{"formula": "NbNi2Al5", "sg": "I4/mmm", "case": "(100) surface, 5.9 Å film", "xc": "DFT-HSE06", "remark": "doubtful: it includes the strain energy of another functional's geometry", "specific surface energy [J m-2]": 1.89}
{"formula": "Al2 Cu3 Zn1(001) surface", "sg": "Imma", "case": "thickness t = 18.8 Å", "xc": "PET-OMAD-S (machine-learned potential)", "specific surface energy [J m-2]": 0.98}
{"formula": "Cu1 Te4 Y5(110) surface", "sg": "I4/m", "case": "thickness t = 20.1 Å", "xc": "PET-OMat-S (machine-learned potential)", "specific surface energy [J m-2]": 0.50}
{"formula": "Mo1 Nb4 Ta4(110) surface", "sg": "I4/mmm", "case": "thickness t = 13.8 Å", "xc": "DFT-r2SCAN", "specific surface energy [J m-2]": 2.33}
{"formula": "ScPb2BiO6", "sg": "P21/c", "case": "(010) surface, 5.8 Å film", "xc": "DFT-HSE06", "specific surface energy [J m-2]": 0.56}
{"formula": "TaRuCoGa", "sg": "F-43m", "case": "(110) surface, 8.5 Å film", "xc": "SevenNet-0 (machine-learned potential)", "specific surface energy [J m-2]": 1.58}
{"formula": "Au3 Mg2 Ti1(110) surface", "sg": "P4/mmm", "case": "thickness t = 8.9 Å", "xc": "DFT-HSE06", "remark": "doubtful: it includes the strain energy of another functional's geometry", "specific surface energy [J m-2]": 1.09}
{"formula": "PdAl3", "sg": "Pnma", "case": "(100) surface, 6.7 Å film", "xc": "DFT-HSE06", "remark": "doubtful: it includes the strain energy of another functional's geometry", "specific surface energy [J m-2]": 1.16}
{"formula": "Ca3Mg4", "sg": "I4/mmm", "case": "(101) surface, 3.7 Å film", "xc": "MEAM (force field)", "specific surface energy [J m-2]": 0.56}
{"formula": "Cu1 Gd3 O6(110) surface", "sg": "P-1", "case": "thickness t = 11.8 Å", "xc": "DFT-PBEsol", "remark": "doubtful: the cells may differ in a second way, such as a distortion that only some of them made, so their differences needn't come from the stated change", "specific surface energy [J m-2]": 0.98}
{"formula": "As1 Ba2 Hg1 Sb1(100) surface", "sg": "P21/m", "case": "thickness t = 15.3 Å", "xc": "DFT-HSE06", "specific surface energy [J m-2]": 0.28}
{"formula": "HfNbCSn", "sg": "P63mc", "case": "(11-20) surface, 8.1 Å film", "xc": "DFT-r2SCAN", "specific surface energy [J m-2]": 1.95}
{"formula": "Ag2 In3 La3 Rh1(10-10) surface", "sg": "P-62m", "case": "thickness t = 6.5 Å", "xc": "DFT-r2SCAN", "specific surface energy [J m-2]": 0.89}
{"formula": "Pd3 Ru1 Sc4(110) surface", "sg": "P4/mmm", "case": "thickness t = 11.3 Å", "xc": "DFT-r2SCAN", "specific surface energy [J m-2]": 1.55}
{"formula": "orthorhombic MnCoGe(001) surface", "case": "thickness t = 14.0 Å", "xc": "DFT-r2SCAN", "specific surface energy [J m-2]": 2.08}
{"formula": "C2 In1 Zn1 Zr4(11-20) surface", "sg": "P-6m2", "case": "thickness t = 8.3 Å", "xc": "DFT-HSE06", "remark": "doubtful: it includes the strain energy of another functional's geometry", "specific surface energy [J m-2]": 1.96}
{"formula": "Hf1 Sn1 Zr1(10-10) surface", "sg": "P-62m", "case": "thickness t = 20.0 Å", "xc": "DFT-r2SCAN", "specific surface energy [J m-2]": 1.91}
{"formula": "Ge2 Nb1 Ru3(110) surface", "sg": "P4/mmm", "case": "thickness t = 4.2 Å", "xc": "DFT-HSE06", "remark": "doubtful: it includes the strain energy of another functional's geometry", "specific surface energy [J m-2]": 1.86}
{"formula": "Ni3 Sc2 Y1(110) surface", "sg": "P4/mmm", "case": "thickness t = 6.8 Å", "xc": "HSE12s", "remark": "doubtful: it includes the strain energy of another functional's geometry", "specific surface energy [J m-2]": 1.25}
{"formula": "Ag2 Ga1 S3(010) surface", "sg": "Cc", "case": "thickness t = 12.0 Å", "xc": "DFT (LDA)", "remark": "doubtful: it includes the strain energy of another functional's geometry", "specific surface energy [J m-2]": 0.59}
{"formula": "SrGeF6", "sg": "Fm-3m", "case": "(001) surface, 12.6 Å film", "xc": "HISS", "remark": "doubtful: it includes the strain energy of another functional's geometry", "specific surface energy [J m-2]": 0.31}
{"formula": "Al2 La1 Sc2(100) surface", "sg": "P4/mbm", "case": "thickness t = 4.3 Å", "xc": "DFT-r2SCAN", "specific surface energy [J m-2]": 1.37}
{"formula": "RbNaCdO2", "sg": "C2/c", "case": "(001) surface, 9.6 Å film", "xc": "BEEF-vdW", "remark": "doubtful: it includes the strain energy of another functional's geometry", "specific surface energy [J m-2]": 0.44}
{"formula": "HfMoAs", "sg": "P-62m", "case": "(10-10) surface, 6.1 Å film", "xc": "DFT-HSE06", "remark": "doubtful: it includes the strain energy of another functional's geometry", "specific surface energy [J m-2]": 2.20}
{"formula": "Hf2 Ni1 Zr1(110) surface", "sg": "P4/mmm", "case": "thickness t = 4.5 Å", "xc": "DFT (LDA)", "remark": "doubtful: it includes the strain energy of another functional's geometry", "specific surface energy [J m-2]": 1.81}
{"formula": "Ga1 In2 Zr1(100) surface", "sg": "I4/mmm", "case": "thickness t = 8.2 Å", "xc": "DFT-HSE06", "remark": "doubtful: it includes the strain energy of another functional's geometry", "specific surface energy [J m-2]": 1.39}
{"formula": "Ni1 Ru4 Zr5(110) surface", "sg": "P4/mmm", "case": "thickness t = 6.8 Å", "xc": "DFT-PBEsol", "specific surface energy [J m-2]": 2.16}
{"formula": "As1 Ga4 N1 P2(11-20) surface", "sg": "P3m1", "case": "thickness t = 3.7 Å", "xc": "DFT-HSE06", "remark": "doubtful: it includes the strain energy of another functional's geometry", "specific surface energy [J m-2]": 0.28}
{"formula": "Br6 Na1 Rb2 Rh1(10-10) surface", "sg": "P-3m1", "case": "thickness t = 12.7 Å", "xc": "r²SCAN+SOC", "remark": "doubtful: it includes the strain energy of another functional's geometry", "specific surface energy [J m-2]": 0.10}
{"formula": "Ga2Al3Sb5", "sg": "I-4m2", "case": "(100) surface, 6.5 Å film", "xc": "DFT-r2SCAN", "specific surface energy [J m-2]": 0.65}
{"formula": "Pd8 Pt2 Rh1(001) surface", "sg": "C2/m", "case": "thickness t = 11.8 Å", "xc": "PET-MAD-S 1.6 (machine-learned potential)", "specific surface energy [J m-2]": 2.08}
{"formula": "Al2 La1 Mg1 Pt4(11-20) surface", "sg": "R-3m", "case": "thickness t = 6.4 Å", "xc": "PET-OMAD-S (machine-learned potential)", "specific surface energy [J m-2]": 1.27}